Computed values

[rSCAN] BiSbTe3, sheet, +0.75% biaxial strain in its plane: ionization potential = 5.39 eV
[PBE+D3(BJ)] BiSb (No. 225): energy of formation = 0.02 eV per atom
[GGA-PBEsol] ordered Ga0.75Al0.25N (No. 166): theoretical band gap = 1.06 eV [measured: Ga0.75Al0.25N (alloy): optical gap = 4.2 eV (film, nanostructure, 10 K, approximate absorption edge, waveguide layer in GaN quantum dot heterostructure, photoluminescence excitation)]
[GGA-PBE] GeN4Si2 (No. 9), +0.5% uniaxial strain along [010]: mean electron mass = 0.43 electron masses
[r2SCAN meta-GGA] InMg2O6V (No. 9), +1% biaxial strain in the (001) plane: lattice constant a = 11.16 Å, lattice constant b = 7.984 Å, lattice constant c = 5.783 Å, density = 4.301 g/cm³, mean distance to the nearest neighbour = 1.902 Å, shortest distance from O to its first shell of neighbours = 1.715 Å
[PW91] PbSSnTe (No. 123), at 2 GPa: volume = 29.4 Å³ per atom
[GGA-PBEsol] CdPb3S4 (No. 166), on the lattice of Pb3CdSe4: mean distance to the nearest neighbour = 2.968 Å, mean distance from the S site to its 6 nearest neighbours = 2.995 Å
[PET-MAD-S 1.6 (machine-learned potential)] CGeSiSn (No. 25) (remark: doubtful: it relaxed to a cell whose proportions differ from the given one's by over 8%): energy of formation = 0.45 eV per atom
[DFT-LDA] N2TaZr (No. 156), at 6 GPa: volume = 13.3 Å³ per atom
[r2SCAN meta-GGA] Ba2O6SnTi (No. 123), +1% uniaxial strain along [001]: mean transverse strain = -0.246 %
[GGA-PBEsol] Ge2Pd3Pt2Sn3 (No. 156): volume = 19.7 Å³ per atom
[MACE-MPA-0 (machine-learned potential)] Co8Nb2TaTi (No. 160), -1.5% biaxial strain in the (0001) plane: volume = 12.5 Å³ per atom
[GGA-PBEsol] AlGa2P3 (No. 156), on the lattice of AlGa2As3: shear modulus (Hill average) = 45.05 GPa, Young's modulus (Hill average) = 103.0 GPa, elastic constant C11 = 113.7 GPa, elastic constant C12 = 18.70 GPa, elastic constant C13 = 11.96 GPa
[GGA-PBEsol] tetragonal BaO3Ti (No. 99), +2% biaxial strain in the (110) plane, other dimensions held: mean distance to the nearest neighbour = 2.096 Å, shortest distance from Ba to its first shell of neighbours = 2.807 Å, longest distance from Ba to its first shell of neighbours = 2.949 Å
[GGA-PBEsol] ordered Si0.5Sn0.5 (No. 8): density of states within about 0.2 eV of the Fermi level = 0.074 states/eV per atom
[GGA-PBE] ordered PbS0.5Se0.5 (No. 115) (remark: without LO-TO splitting): top optical phonon = 195 cm⁻¹